Computed values

ordered Ga₀.₅Al₀.₅N (P3m1, no. 156) (P3m1-ordered, unlike-pair fraction 33%) was studied in SCAN (remark: doubtful: it includes the strain energy of another functional's geometry), where its energy difference ΔE with respect to the P3m1 arrangement having 17% dissimilar-atom pairs equals 0.027 meV/atom. NbW₂C₃ (P6₃/mmc, no. 194) was studied in WC (remark: doubtful: it includes the strain energy of another functional's geometry), where its energy difference ΔE with respect to the P3m1 arrangement having 17% dissimilar-atom pairs equals -442.8 meV/atom. Within PET-OMAD-S (machine-learned potential), Ga2AlN3 (P3m1) (P3m1 order with 33% unlike pairs) is found to have an energy difference ΔE with respect to the P3m1 arrangement having 17% dissimilar-atom pairs of -0.153 meV/atom. YSc₃Al₂N₆ (P3̄m1, no. 164) was studied in DFT-PBE, where its energy difference ΔE with respect to the P3m1 arrangement having 17% dissimilar-atom pairs equals 2.815 meV/atom.